1. reduced-density amorphous InGaZnO4 (ρ = 5.24 g cm⁻³), O atom (neighbours Ga at 1.87 Å (which has 4 O), Ga at 1.94 Å (5 O), Zn at 1.99 Å (4 O)), defect-free, quenched sample 2, 1 eV broadening, energy scale calibrated to ZnO's measured peak: LAK with a full core hole on r²SCAN geometries (remark: not checked against measurements; a learned potential made the glass) O K-edge XAS peak cross-section (1st of 4 peaks) 0.86 Mb, σ_abs at O K-edge peak 2 of 4 0.76 Mb, O K-edge NEXAFS cross section at the 3rd of 4 maxima 0.84 Mb, cross section at the 4th of 4 maxima in the O K-edge XANES 0.40 Mb